Compound	Space group	Functional	Result
MgHg5S5Se	Cm, no. 8	PET-OMAD-S (machine-learned potential)	formation energy -0.4 eV/atom
YNiCuSi2	I-4m2, no. 119	HSE06 hybrid DFT	electronic density of states near the Fermi level (within about 0.2 eV) 0.290 states/eV per atom